First-principles data

## the gas-phase protolysis Rh(CH2CHCH2)(CO)2 + HCOOH → Rh(HCOO)(CO)2 + CH3CHCH2
transition-state theory with Eckart tunneling on PBE0-D3(BJ)//ωB97X-D3(BJ) results
remark: the same calculation in ωB97M-V missed its lab check on rates; part of the path wasn't followed, so the barrier may be higher
decadic logarithm of the reaction rate constant in cm³ per molecule per second at 100 °C in the high-pressure limit: -22.4
decadic logarithm of the reaction rate constant in cm³ per molecule per second at 200 °C in the high-pressure limit: -21.0
decadic logarithm of the reaction rate constant in cm³ per molecule per second at 300 °C in the high-pressure limit: -19.9
decadic logarithm of the reaction rate constant in cm³ per molecule per second at 400 °C in the high-pressure limit: -19.1

## H⁺ release from C7H6O2 forming C7H5O2⁻ in aqueous medium, ligand, in any protonation state: benzoate
r²SCAN-D4/SMD//B3LYP-D4 with 12 explicit outer waters results
remark: the method's mean absolute error on like measurements is 2.0 log units
acid dissociation constant (pKa) at 25 °C: 2.5

## pseudomorphic Nb overlayer on Rh(111), film thickness 1 ML
r²SCAN+rVV10 results
remark: the slab's magnetism may be an artefact
workfunction: 5.15 eV
nearest-neighbor distance from the first layer to substrate Rh: 2.73 Å
Bader charge per atom in the first layer: 0.35 e
surface-layer spin moment per atom, magnitude, from Hirshfeld analysis: 0.25 μB
εd − EF (top layer): 0.79 eV

## wurtzite-structure ZnO with 8.33% of its cation sites occupied by Sr, cell relaxed to zero stress, single Zn44Sr4O48 SQS, all units switched together via the layered hexagonal phase
r2SCAN results
remark: not checked against measurements
polarisation switching barrier: 127.7 meV per formula unit
total energy change on polarization reversal with the dopant configuration frozen: 0.4 meV per formula unit
Psp (half the switching charge along c): 79.8 μC/cm²